{"compound": "Si2O3BrCl", "space_group": "P1, no. 1", "method": "rev-vdW-DF2", "formation enthalpy [eV per atom]": -2.2}
{"compound": "RuCl2F", "space_group": "Immm, no. 71", "method": "r2SCAN+rVV10", "formation enthalpy [eV per atom]": -1.1}
{"compound": "CaBe2N2", "space_group": "P-3m1, no. 164", "method": "DFT-r2SCAN", "formation enthalpy [eV per atom]": -1.2}
{"compound": "Na3Fe3TiO8", "space_group": "P2/m, no. 10", "method": "r2SCAN+U", "formation enthalpy [eV per atom]": -2.1}
{"compound": "barium hexafluoroarsenate", "space_group": "P-4m2, no. 115", "method": "r2SCAN+rVV10", "formation enthalpy [eV per atom]": -2.8}
{"compound": "Ta5NbS4", "space_group": "Aem2", "method": "r2SCAN+rVV10", "formation enthalpy [eV per atom]": -0.9}
{"compound": "AgBa2NbO6", "space_group": "I4/m, no. 87", "method": "r2SCAN+rVV10", "formation enthalpy [eV per atom]": -2.5}
{"compound": "NaMnAsO4", "space_group": "Pc, no. 7", "method": "r2SCAN+U", "formation enthalpy [eV per atom]": -1.9}
{"compound": "PdRhTe2", "space_group": "P-3m1, no. 164", "method": "r2SCAN+rVV10", "formation enthalpy [eV per atom]": -0.3}
{"compound": "Ti5VIr2", "space_group": "P-4m2, no. 115", "method": "DFT-r2SCAN", "formation enthalpy [eV per atom]": -0.6}
{"compound": "MgP4", "space_group": "P21/c", "method": "r2SCAN+rVV10", "formation enthalpy [eV per atom]": -0.4}
{"compound": "TaS2Cl2", "space_group": "C2/m, no. 12", "method": "DFT-PBE", "formation enthalpy [eV per atom]": -1.0}